Computed values

Task: estimate the HSE06-D3(BJ)//r²SCAN+rVV10 result for the etch step (*O)3SiF + HBr(g) → (*O)2SiBrF + *OH (HBr breaking the Si-O back bond) on a-SiO$_{2}$ with 4.1 surface OH sites per nm² (reacting Si: initial d(Si-F) = 1.56 Å, d(Si-O) = 1.61, 1.62, 1.63 Å, 1.63 Å bond broken, 1.45 nm² supercell) (remark: one patch of a glass that a learned potential made; one site of one small amorphous model; the surface is metastable, as it has a lower form).
Answer: calculated gap of the thin slab with its surface states (before the step) 7.30 eV, highest occupied level of the slab (before the step, relative to vacuum) -9.00 eV, lowest unoccupied level of the slab (before the step, relative to vacuum) -1.70 eV, calculated gap of the thin slab with its surface states (at the transition state) 6.34 eV and calculated gap of the thin slab with its surface states (with the products adsorbed) 7.19 eV

Task: estimate the HSE06-D3(BJ)//r²SCAN+rVV10 result for the reaction GeH4(g) + Cl* → GeH3* + HCl(g) (exchange with a surface group; the two bonds swap partners) at a surface Si atom on Cl-Si(111) surface (simulation box cross-sectional area: 1.15 nm2) (remark: its k-points omit Γ, so the gap may be too wide).
Answer: calculated gap of the thin slab with its surface states (before the step) 1.62 eV, highest occupied level of the slab (before the step, relative to vacuum) -6.28 eV, lowest unoccupied level of the slab (before the step, relative to vacuum) -4.66 eV, calculated gap of the thin slab with its surface states (at the transition state) 1.63 eV, calculated gap of the thin slab with its surface states (after the step, with any gaseous product gone) 1.62 eV and highest occupied level of the slab (after the step, with any gaseous product gone, relative to vacuum) -6.13 eV

Q: What does r²SCAN+rVV10 give for the etch step (*N)HfF3 + H2O(g) → *NH + HfF3(OH)(g) (H2O breaking the last Hf-N back bond; once the site has reacted with 2 HF; Hf in place of the reacting Si atom; the site also has a dative bond to *NH2) on β-Si$_{3}$N$_{4}$(0001) (NH$_{2}$: 6.0 nm⁻², NH: 6.0 nm⁻²) (simulation box with 1.50 nm² in-plane area)?
A: The calculated gap of the thin slab with its surface states (before the step) is 4.12 eV and the calculated gap of the thin slab with its surface states (after the step, with any gaseous product gone) is 3.72 eV.